Simulation summary

vdW-DF-C09 predicts that Sc3Sn in Pm-3m has a formation enthalpy of -0.48 eV atom⁻¹.
r²SCAN gives TiCr2NbO8 in C222 (at 6 GPa) a density of states within about 0.4 eV of the Fermi energy of 0.178 states/eV per atom, a spin polarization around the Fermi energy of 100 % and a maximum spin magnetic moment on a single atom of 2.460 μ_B.
HLE17 predicts that ordered Ga0.4Al0.6As0.2Sb0.8 in #8 (-2% [010] uniaxial strain) has a mh* (harmonic average over directions) of 0.136 m_0.
evGW0@r2SCAN predicts that Ca3Mg2Cu2P4 in #164 has a photon energy at which the absorption coefficient reaches 10 μm⁻¹ of 2.503 eV, a R(589 nm) of 32.44 %, a RI at 589 nm of 3.643, an extinction coefficient at 589 nm of 0.121, a RI at 193 nm of 1.822 and an extinction coefficient at 193 nm of 2.279.
PBEsol+DMFT gives MnCoAl2 in #123 (at the lattice parameters of MnCoZn2) a maximum long-time d-shell magnetic moment in the paramagnetic phase of 2.558 μ_B and a maximum instantaneous local moment of a d shell of 2.928 μ_B.
HSE gives Au2InBS4 in I-4 a formation enthalpy of -0.25 eV atom⁻¹.
HSE gives SnCdSe2 in #156 (at the lattice parameters of PbCdSe2) a computed energy band gap of 0.98 eV.
LDA predicts that In2CoNiSn2 in R3m (+0.8% biaxial strain in the (11-20) plane) has a density of states within about 0.2 eV of the Fermi energy of 0.573 states/eV per atom, a strain-induced change in total energy of 1.324 meV per atom and a mean in-plane stress σ∥ (positive = tensile) of 1.297 GPa.
GGA-PBEsol gives CdMn3Se2Te2 in #160 (at a pressure of 1 GPa) (remark: not the ground state) a density of states within about 0.2 eV of the Fermi energy of 0.403 states/eV per atom, a spin polarization around the Fermi energy of -53.61 % and a maximum spin magnetic moment on a single atom of 4.319 μ_B.
HSE gives Fe6Ga2N in #225 (remark: doubtful: the cell is unstable against strain in DFT) a C11 of -3.86 GPa, a C12 of 170.0 GPa and a C44 of -119.5 GPa.
GGA-PBEsol predicts that PdCo2PtGe2 in #38 (at a pressure of 1.5 GPa) has a density of states within about 0.4 eV of the Fermi energy of 0.762 states/eV per atom and a maximum spin magnetic moment on a single atom of 1.211 μ_B.
optB86b-vdW predicts that PdO2F in #20 has a computed energy band gap of 0.00 eV.
SevenNet-l3i5+D3(BJ) (machine-learned potential) predicts that C4H16Cl4FeN2 in #14 (at a pressure of 0.5 GPa) has a lowest zone-center optical phonon frequency (negative if imaginary) of 37.64 cm-1.
GW (G0W0 from r2SCAN) predicts that La2ScInO6 in #14 (at a pressure of 6 GPa) has a computed minimum direct band gap of 6.028 eV.
HISS gives Ti3TaCo4Al4 in #25 a density of states within about 0.4 eV of the Fermi energy of 0.561 states/eV per atom.
HSE06+D3(BJ) gives ordered SnVS0.5Se3.5 in #156 (at the lattice parameters of Ti2V2SSe7) a maximum spin magnetic moment on a single atom of 1.385 μ_B.